Crystal & Symmetry & Method & Remark & ΔH$_f$ [eV per atom] \\
\hline
CdSnSi2O7 & C2 & DFT (r2SCAN) & - & -2.41 \\
CsKCl$_2$ & Cmcm & DFT-PBEsol & - & -1.95 \\
WGeSi & Cm & MS2 & doubtful: it includes the strain energy of another functional's geometry & -0.11 \\
Ga6P2As3Sb & Cm & DFT-PBEsol & - & -0.28 \\
Sc4YN5 & C2/m & PET-MAD-S 1.6+D3(BJ) (machine-learned potential) & - & -2.23 \\
Mg$_3$Cd$_4$O$_7$ & R3m & PBE+D3 & doubtful: it includes the strain energy of another functional's geometry & -1.64 \\
EuCo$_{10}$Si$_2$ & P4/nmm & PBE+U & - & -0.15 \\
antiperovskite Ni$_3$CdN & - & DFT (r2SCAN) & - & -0.12 \\
NaBiHf$_2$O$_6$ & P4/mmm & WC & - & -2.73 \\
WS3 & Pm-3m & DFT (r2SCAN) & doubtful: it includes the strain energy of another functional's geometry & -0.01 \\
W$_2$S$_3$Se & Pmm2 & MACE-MPA-0+D3(BJ) (machine-learned potential) & - & -0.85 \\
Ba2SrTi3O9 & Cmmm & DFT-PBE & doubtful: it includes the strain energy of another functional's geometry & -3.09 \\
C$_3$Si & P3m1 & PET-OMat-S (machine-learned potential) & - & 0.44 \\
TaW & P4/nmm & optB88-vdW & doubtful: it includes the strain energy of another functional's geometry & -0.09 \\
Fe$_6$Co$_5$Pd & Pmmm & SevenNet-l3i5 (machine-learned potential) & - & -0.08 \\
GaBC & P-6m2 & PET-OMat-S (machine-learned potential) & - & 0.24 \\